DFT results

PBEsol predicts that tetragonal Ca2AlTaO6 (space group P4/mmm) has a modulus of rigidity (Hill average) of 108.5 GPa, a Hill Young's modulus EH of 273.0 GPa, an elastic constant C11 of 408.4 GPa, an elastic constant C12 of 90.48 GPa and an elastic constant C13 of 96.11 GPa.
GFN1-xTB (tight binding) predicts that monoclinic SnSi7 (space group Pm) has a modulus of rigidity (Hill average) of 39.01 GPa and a Hill Young's modulus EH of 100.9 GPa.
PET-MAD-S 1.6 (machine-learned potential) predicts that TaNbS8 (space group P422) has a modulus of rigidity (Hill average) of 56.17 GPa, a Hill Young's modulus EH of 131.1 GPa, an elastic constant C11 of 173.2 GPa, an elastic constant C12 of 28.75 GPa, an elastic constant C13 of 9.78 GPa and an elastic constant C33 of 150.8 GPa.
PET-OMAD-S (machine-learned potential) gives hexagonal Ag6GaSb (space group P-6m2) a modulus of rigidity (Hill average) of 8.60 GPa, a Hill Young's modulus EH of 25.05 GPa, an elastic constant C11 of 112.1 GPa, an elastic constant C12 of 88.19 GPa, an elastic constant C13 of 83.77 GPa and an elastic constant C33 of 120.1 GPa.